DFT results

Compound; Space group; System; Method; Remark; Result
zinc-blende GaAs; F-43m; Sn on As's site, charge 0, spin 1/2, about C1 symmetry, nucleus: Ga with 3 As at 2.43 to 2.45 Å and 1 Sn at 2.65 Å, 2.65 Å from the atom with the most spin; HSE06; "probably depends on the cell's size; sensitive to the k-mesh; the isotropic part lacks core polarization"; "A_iso(⁶⁹Ga) 57.0 MHz; b(⁶⁹Ga) (axial hf term, A∥ = a + 2b) 45.7 MHz"
amorphous 1:3:6 indium-gallium-zinc oxide; -; O atom (bonded to 2 Ga and 1 Zn at 1.84 to 1.99 Å), defect-free, quenched sample 8; r2SCAN with semicore states; "such values missed their lab check; a learned potential made the glass"; ¹⁷O quadrupolar coupling constant C_Q 5.29 MHz
alpha-cristobalite SiO2 (101) surface, single silanol coverage 4.9 /nm²; -; "reaction O-W(NtBu)2(NMe2)* + O3 → O-W(NtBu)2(NMeCH2-OOOH)* (oxidant's insertion; following O-H* + W(NtBu)2(NMe2)2 → O-W(NtBu)2(NMe2)* + HNMe2; the grafted W is bonded to one O of the surface), 1.63 nm² cell"; transition-state theory on r2SCAN+rVV10; "not checked against measurements; a higher saddle may lie on the way; a lower path may exist; one determinant describes ozone poorly"; "log₁₀ of the rate of crossing the barrier from the gas, per free site, in s⁻¹, at p = 1 Torr and T = 300 °C 4.7; log₁₀ of the rate of crossing the barrier from the gas, per free site, in s⁻¹, at p = 1 Torr and T = 400 °C 4.3"
beta-gallium sesquioxide; -; defect pair of Zr incorporated on the Ga sublattice and Ca incorporated on the Ga sublattice, charge +1, spin 1/2, on the Ga site with 6 O at a mean 2.00 Å and the Ga site with 6 O at a mean 2.00 Å, about C1 symmetry, nucleus: O with 2 Ga at 1.91 to 2.07 Å and 1 Ca at 2.29 Å, with the most spin; r2SCAN on HSE06 geometries; -; "e²qQ/h for ¹⁷O -11.3 MHz; local spin population from Voronoi analysis 0.707 electrons"
amorphous 1:2:1 indium-gallium-zinc oxide; -; "O atom (bonded to 2 In, 1 Ga and 1 Zn; 3.97 Å from the defect) at an O vacancy with one H 3.9 Å away (charge -1; as H on metal; the missing O was bonded to 1 In and 2 Ga; the metals nearest to the vacant site are In at 1.4 Å, Ga at 1.7 Å, Zn at 2.2 Å, Ga at 2.8 Å and Zn at 3.6 Å)"; r2SCAN; "such values missed their lab check; a learned potential made the glass; metals trap two of the electrons, and in HSE06 such forms are almost never as stable as charge +1"; "¹⁷O quadrupolar coupling constant C_Q -2.63 MHz; electric-field-gradient (EFG) asymmetry η 0.73"
C; Fd-3m; Nb on C's site, charge 0, spin 1/2, about D2d symmetry, nucleus: C with 4 C at 1.54 to 1.56 Å, 2.95 Å from the atom with the most spin, mean of 8 alike; DD-PBE0 on HSE06 geometries; -; "isotropic HFCC for ¹³C 2.50 MHz; dipolar ¹³C hyperfine coupling constant T (A∥ = a_iso + 2T) 0.68 MHz; local spin population from Voronoi analysis 0.004 electrons"
Li/Al co-doped zinc-blende ZnO (4.17% Li and 4.17% Al, as fractions of cation sites); -; stress-free, one quasi-random Zn44Li2Al2O48 cell; r2SCAN+rVV10; not checked against measurements; energy relative to the wurtzite phase 24.4 meV per formula unit
reaction H2O* → OH* + H* on Si-terminated PtSi(011) (axes b < a < c) precovered with 15.8 Si per nm²; -; 1.58 nm² cell; optB88-vdW//rev-vdW-DF2; "the same calculation in rev-vdW-DF2 missed its lab check on clean surfaces' barriers; the surface itself rearranges; the search may have missed a lower arrangement of the layer"; "reaction barrier measured from the adsorbed reactant 0.14 eV; saddle-point energy with respect to the gaseous reactant -0.17 eV; transition-state destabilization relative to the clean surface, both energies referenced to the gas (positive = less stable) 0.01 eV"
Ti2AlC; #194; vanadium in an interstitial position; r2SCAN; -; "atomic magnetic moment of vanadium 2.06 μ_B; defect relaxation volume 11.7 Å3; shortest V-Al interatomic distance 2.39 Å; shortest V-Ti interatomic distance 2.61 Å"
(NH2 + H)/Si(100)-(2×1) with one pair on every dimer and all pairs oriented alike along the row; -; band of the symmetric C-H stretch of CH3 bonded to N (3 modes per cell) at the reacting site after the step N-H* + Hf(NEtMe)4 → N-Hf(NEtMe)3* + HNEtMe, 1.2 nm² cell; rev-vdW-DF2; "not checked against measurements; the product may have lower forms"; IR intensity per cell from the dynamic dipole normal to the surface 93 km/mol
ordered Hf0.5Zr0.5O2; #7; defect pair of a vacancy on the O sublattice and La incorporated on the Zr sublattice, polar orthorhombic phase, Hf and Zr in alternate (001) planes, charge 0, spin 1/2, on the O site with 1 Hf and 2 Zr at a mean 2.11 Å, about C1 symmetry, nucleus: Zr with 6 O at 2.02 to 2.24 Å, 3.58 Å from the atom with the most spin; PBEsol on HSE06 geometries; -; "⁹¹Zr nuclear quadrupole coupling constant (NQCC) -30.6 MHz; local spin population from Voronoi analysis 0.189 electrons"
Ge(GeH3)3-GeH3 germanium cluster model with its Ge-Ge bond oxidized by H2O2 and F⁻ in aqueous solution; -; 3 further explicit waters, etchant at 1 mol/L, its parts already together, one-step oxidation; ωB97M-V/C-PCM//B3LYP-D4; "this method missed its lab check; ωB97M-V's barriers for Ge and SiGe are far above those from measured etch rates"; "Gibbs free energy barrier at 25 °C (largest rise from the reactants or any preceding minimum) 155.7 kJ mol⁻¹; log10 of the Eyring rate constant per bond (s⁻¹) at 25 °C and 1 M preassociated etchant -14.5"
iridium monosilicide; #62; (0 0 1)-oriented surface, MnP-type structure, axes b < a < c, 18.8 Å slab, with a stepped cut in a cell of 5.54 × 6.50 Å, for the outermost Si atom; r2SCAN; r2SCAN probably overstates the clean faces' magnetism; "net Bader charge 0.92 e; shortest Si-Ir interatomic distance 2.406 Å"
c-diindium trioxide; -; defect pair of Zn incorporated on the In sublattice and Ge incorporated on the In sublattice, charge +1, spin 1/2, on the In site with 6 O at a mean 2.18 Å and the In site with 6 O at a mean 2.19 Å, about C1 symmetry, nucleus: O with 1 Zn at 2.04 Å and 3 In at 2.24 to 2.27 Å, 2.61 Å from the atom with the most spin; PBEsol on HSE06 geometries; a lower, rearranged state exists; "¹⁷O Fermi contact term -24.1 MHz; ¹⁷O anisotropic HFCC A_aniso (A∥ = A_iso + 2A_aniso) -33.2 MHz; e²qQ/h for ¹⁷O -3.85 MHz; local spin population from Voronoi analysis 0.214 electrons"
am-Ta2O5 with a surface OH concentration of 4.7 per nm²; -; "C atom (in C6H16HfN2; bonded to 2 H, N and C; one of 2 alike) of the adsorbed product of the step O-H* + O-Hf(NEtMe)3* → (O)2Hf(NEtMe)2* + HNEtMe (earlier: Hf(NEtMe)4 binds at O-H and loses NEtMe as HNEtMe), coverage 0.79 per nm²"; PBEsol ΔSCF on r2SCAN+rVV10 geometries; "not checked against measurements; one small patch, and a learned potential made the glass; the surface is metastable, as it has a lower form; the product may have lower forms"; ΔBE(C 1s) vs. gas-phase TEMAHf (reference C bonded to 2 H, N and C) -0.47 eV
aqueous-phase reaction between S(O)2(OH)(OOH) and GeH4 forming H2SO4 and GeH3(OH); -; undissociated molecules at 1 mol/L in pure water, no explicit solvent; LC-ωPBE-D3(BJ)/SMD//B3LYP-D4; checked against only a few measurements; Gibbs free energy of reaction at 25 °C -382.4 kJ mol⁻¹
am-InGaZnO4 with a surface OH concentration of 6.9 per nm²; -; "surface O atom (bonded to H and In, and to Al of the adsorbate; level with the adsorbate-free surface's top heavy atom) beside the adsorbed product of the step O-H* + O-AlEt2* → (O)2AlEt* + C2H6 (earlier: AlEt3 monomer binds at O-H and loses Et as C2H6), coverage 0.86 per nm²"; PBEsol ΔSCF on r2SCAN+rVV10 geometries; "its lab check passed, but had no case like this; one small patch, and a learned potential made the glass; the surface is metastable, as it has a lower form; the product may have lower forms"; "O 1s binding energy (referenced to the vacuum level of the adsorbate-free surface, calibrated to one measured line) 536.71 eV; O 1s binding energy shift relative to the substrate peak 2.07 eV"
polar orthorhombic (Pca21) HfO2 with Sr on 3.12% of the cation sites and Ta on 6.25% of the cation sites; -; stress-free, one quasi-random Hf29Ta2SrO64 cell; LDA; not checked against measurements; "BH 230 GPa; polycrystalline shear modulus in the Hill approximation 116 GPa"
amorphous In-Zn mixed oxide with a molar In-to-Zn ratio of 5:1; -; "H atom (of a hydroxyl; nearest O at 0.983 and 1.77 Å; its O has In at 2.18 Å (which has 6 O), In at 2.19 Å (5 O), In at 2.32 Å (6 O)) at interstitial H (charge +1; as a hydroxyl; nearest metals Zn at 2.3 Å, In at 2.4 Å, In at 2.4 Å, In at 2.6 Å and In at 3.7 Å)"; r2SCAN; "such values missed their lab check, which had only other elements; a learned potential made the glass"; "quadrupolar coupling C_Q(²H) 0.237 MHz; electric-field-gradient (EFG) asymmetry η 0.03"
monoclinic (P21/c) HfO2 with Y on 12.5% of the cation sites and compensating vacancies on 3.12% of the O sites, with the dopants filling adjacent cation planes in turn, normal to the polar phase's b axis; -; stress-free, Hf28Y4O62 cell; LDA; not checked against measurements; mean electronic dielectric constant 4.85
aqueous cleavage of the Si-O bond of Si(OH)3-OB(OH)3⁻ (a cluster model of borosilicate glass) by HF2⁻ with NH4⁺; -; 3 further explicit waters, etchant at 1 mol/L, its parts already together, associative path; LC-ωPBE-D3(BJ)/SMD//B3LYP-D4; this method missed its lab check; "reactant-complex free energy at 25 °C, referenced to the free reactants 4.8 kJ mol⁻¹; ΔG of TS1 for Si-F bond formation at 25 °C with respect to the separate reactants 49.9 kJ mol⁻¹; Gibbs energy change from the separated reactants to the first intermediate (adduct) at 25 °C 34.9 kJ mol⁻¹; Gibbs free energy of the second transition state (H transfer) relative to the separated reactants at 25 °C 46.5 kJ mol⁻¹; ΔG of the second intermediate vs. separated reactants (adduct, 25 °C) 22.0 kJ mol⁻¹; ΔGPC relative to isolated reactants (T = 25 °C) 0.0 kJ mol⁻¹"
RuAl; Pm-3m; randomly placed Zn atoms on Ru sites, 6.1 per 100 lattice sites, or 12% of the Ru sites; LDA on PBEsol geometries; -; density of states at the Fermi level 0.58 states/(eV atom)
clean h-La2O3(0001) surface; -; "surface O atom (bonded to 3 La, and to B of the adsorbate; 0.1 Å above the adsorbate-free surface's top heavy atom) beside reacted B2H6 (rearranged), coverage 0.83 per nm²"; PBEsol ΔSCF on r2SCAN+rVV10 geometries; "its lab check passed, but had no case like this; the substrate's O line converged slowly; other products may be lower; a little less sure, as it converged slowly"; O 1s binding energy shift relative to the substrate peak 1.64 eV
h-boron nitride; #194; defect pair of a N antisite on the B site and Be incorporated on the B sublattice, at the measured lattice, charge -1, atom: Be with 3 N at 1.54 to 1.56 Å, part of the defect; r2SCAN ΔSCF; such values missed their lab check, which had only other elements; Be 1s core-level binding energy shift relative to substitutional Be on the B site in charge state -1 0.21 eV
splitting of adsorbed SiHI into adsorbed SiI and one hydrogen adatom on the silicon-terminated (210) face of HfSi (axis lengths b < c < a); -; -; RPBE//rev-vdW-DF2; -; reaction barrier measured from the adsorbed reactant 0.48 eV
clean monoclinic HfO2(001); -; ordered monolayer of the carboxylic acid C7HF5O2 (R-COOH → RCOO* + H*, R = pentafluorophenyl, H* on a surface anion); BEEF-vdW on rev-vdW-DF2 geometries; "this kind of calculation missed its lab check; at one density or more, includes a rearrangement of the surface; at one density or more, the reference surface relaxed to a lower form"; coverage Γ of lowest E per molecule (tested at 1.9, 2.53 and 3.79) 1.90 molecules/nm²
gas-phase dissociative ionization e⁻ + Pd(OH)(dmap) → Pd(dmap)⁺ + OH + 2 e⁻; -; dmap: 1-dimethylamino-2-propoxo; r2SCAN-D4//ωB97X-D3(BJ); not checked against measurements; thermochemical threshold at 0 K 9.64 eV
diamond-cubic germanium; #227; defect pair of H in an interstitial position and a substitutional Si impurity, at the measured lattice, charge 0, spin 1/2, about C3v symmetry, nucleus: Ge with 1 H at 1.74 Å and 3 Ge at 2.41 to 2.42 Å, with the most spin; DD-PBE0 on HSE06 geometries; "this charge is never the stable one; probably depends on the cell's size; the isotropic part lacks core polarization"; "⁷³Ge isotropic HF parameter a -41.8 MHz; b(⁷³Ge) (hyperfine tensor with A∥ = a + 2b) -6.54 MHz"
atomic P on the stepped Ru(10-15) surface; -; 1.0 P atoms/nm², most stable site; r2SCAN+rVV10 on rescaled rev-vdW-DF2 geometries; the same calculation in rev-vdW-DF2 missed its lab check on pure metals; P adsorbate formation energy relative to PH3(g) less 3/2 H2(g) (negative means exothermic) -3.09 eV
ScAl; #221; Mg diffusion by exchange with a vacancy, on Al's site, paired with a vacancy of Al; r2SCAN; "this method missed its lab check; the whole cell distorts, so it may depend on the cell's size; an upper bound"; extrinsic diffusion activation energy (fixed vacancy concentration) 2.91 eV
monoclinic zirconium(IV) oxide; -; N in an interstitial position, net spin 1 μB at charge 0 and 0 μB at charge -1, in a metastable form at charge 0; r2SCAN; "one charge is never the lowest (negative U); such values missed their lab check"; "energy released on relaxing charge state 0 from the equilibrium geometry of charge state -1 to its own 1.31 eV; electron–phonon coupling strength (Huang–Rhys factor) in charge state 0, from the geometry of charge state -1 39; ħΩ (charge 0, 0/-1 configuration coordinate) 29 meV; energy released on relaxing charge state -1 from the equilibrium geometry of charge state 0 to its own 1.39 eV; electron–phonon coupling strength (Huang–Rhys factor) in charge state -1, from the geometry of charge state 0 34; ħΩ (charge -1, 0/-1 configuration coordinate) 37 meV"
reaction Ni(iPr-amd)2(g) + 4 AlH3(N(CH3)3)(g) → NiAl3(s) + AlH2(iPr-amd)(g) + 4 N(CH3)3(g) + 2 CH3CHCH2(g) + CH3CN(g) + 9/2 H2(g) + NH3(g); -; iPr-amd: N,N'-diisopropylacetamidinate; RPBE//rev-vdW-DF2; this method missed its lab check, putting depositions too far uphill; "ZPE-uncorrected reaction energy (electronic energies only) -3.44 eV; free energy change of the reaction at 200 °C, 1 bar of each gas -9.69 eV; free energy change of the reaction at 300 °C, 1 bar of each gas -10.89 eV; free energy change of the reaction at 400 °C, 1 bar of each gas -12.10 eV"